First-principles data

compound & symmetry & system & theory & ΔE for the lowest-energy site swap of two unlike atoms [eV] \\
\hline
Cu$_2$MgSnTe$_4$ & I$\bar{4}$ & elements: metals & r2SCAN & 0.10 \\